Computed values

Calculations on ordered ZnTe0.5Se0.5 (I-42d, tetragonal) with PBEsol, with HSE06's band energies yield a hole momentum relaxation time of 31 fs, a hole mobility parallel to the c axis of a uniaxial crystal of 110 cm²/Vs, a μp along the axis of maximum hole mobility, from full matrix elements of 110 cm²/Vs, an abs(S) at nh = 10¹⁸ cm⁻³ (same model) of 430 μV/K, a hole density-of-states effective mass (HSE06 bands) of 0.56 m₀ and a μn in the basal plane of a hexagonal, trigonal or tetragonal structure of 1000 cm²/Vs.

Calculations on BaAg2O2 (I4_1/amd, tetragonal) with PBEsol, with HSE06's band energies yield a hole momentum relaxation time of 7 fs, a hole mobility parallel to the c axis of a uniaxial crystal of 9 cm²/Vs, a μp along the axis of maximum hole mobility, from full matrix elements of 9 cm²/Vs, an abs(S) at nh = 10¹⁸ cm⁻³ (same model) of 530 μV/K, a hole density-of-states effective mass (HSE06 bands) of 1.35 m₀ and a μn in the basal plane of a hexagonal, trigonal or tetragonal structure of 8 cm²/Vs.

Calculations on MoTe2 (R3m) with PBEsol, with HSE06's band energies yield a hole momentum relaxation time of 34 fs, a μp along the axis of maximum hole mobility, from full matrix elements of 63 cm²/Vs, an abs(S) at nh = 10¹⁸ cm⁻³ (same model) of 470 μV/K, a hole density-of-states effective mass (HSE06 bands) of 1.37 m₀, a hole mobility weighted by the density-of-states effective mass to the power 3/2 of 77 cm²/Vs and a hole mobility perpendicular to the c axis in a tetragonal, trigonal or hexagonal crystal of 63 cm²/Vs.

Calculations on SrTiN2 (P4/nmm) with PBEsol, with HSE06's band energies yield a hole momentum relaxation time of 25 fs, a hole mobility parallel to the c axis of a uniaxial crystal of 26 cm²/Vs, a μp along the axis of maximum hole mobility, from full matrix elements of 82 cm²/Vs, an abs(S) at nh = 10¹⁸ cm⁻³ (same model) of 550 μV/K, a hole density-of-states effective mass (HSE06 bands) of 1.36 m₀ and a μn in the basal plane of a hexagonal, trigonal or tetragonal structure of 290 cm²/Vs.